1. Hf2NbNi6Ga3 (space group Immm): DFT-r2SCAN (remark: doubtful: the cell and its end members may not have kept one structure) energy of mixing ΔE_mix (reference states: NbNi2Ga and HfNi2Ga, both in space group Fm-3m) -4.998 meV/atom
2. HfNb2Ni6Ga3 (space group Immm): HISS (remark: doubtful: the cell and its end members may not have kept one structure) energy of mixing ΔE_mix (reference states: NbNi2Ga and HfNi2Ga, both in space group Fm-3m) -2.973 meV/atom